First-principles data

- baddeleyite-type hafnium(IV) oxide, yttrium–magnesium complex (Y_{Hf}–Mg_{Hf}): r2SCAN E(d = 4.54 Å) − E(nearest pair) for q = -3 (lowest found) -0.06 eV
- CdCsP3O9 in Pnma, hydrogen in an interstitial position, defect formation energy minimized over growth conditions: r2SCAN with HSE06 band edges formation energy for E_F in the middle of the band gap 1.20 eV
- filled skutterudite Fe4UP12, (1 1 0) surface plane, top layer half a plane of P, then Fe2P2, from the bulk band edges: r2SCAN CBM depth below vacuum 4.63 eV
- SnCu3O4 in Cm, (1 0 0) surface plane, top layer 3 O, then CuO: r2SCAN vacuum work function 5.44 eV
- ordered Hf0.5Zr0.5O2 in Pc, hydrogen–tantalum complex (H_{i}–Ta_{Hf}), alloy in an ordered configuration: r2SCAN (remark: some electrons of Ta_Hf–H_i(-3) may be the host's own) pair binding energy ((Ta_{Hf}-H_{i})′′′ formed from Ta_{Hf}′′ + H_{i}′, > 0 is attractive) 0.48 eV
- ZnPt5As in P4/mmm, (1 0 0) surface plane, top layer half a plane of Pt2Zn, then Pt3As: r2SCAN surface energy γ 1.71 J/m²
- GeO in Pca21, S on O's site, in the growth that favours it most: r2SCAN+rVV10 with HSE06 band edges (remark: further charges may be stable) formation energy for E_F in the middle of the band gap 0.61 eV
- AlMg2AgTe4 in I-42m, vanadium dopant on a magnesium site: HSE06 ε(+/0) − E_v 0.70 eV, E_c − ε(+/0) 1.98 eV, ε(0/−) − E_v 2.56 eV, E_c − ε(0/−) 0.12 eV